Simulation summary

t-phase HfO2 (space group P42/nmc) with 6.25 cation% Mg and 6.25 cation% W, stress-free, one quasi-random Hf28Mg2W2O64 cell by r²SCAN+rVV10 (remark: the tetragonal cell is distorted, and is tetragonal only on average) → mean Born charge of magnesium 2.31 e, mean Born charge of hafnium 5.24 e, mean Born charge of tungsten 6.67 e, mean Born charge of oxygen -2.58 e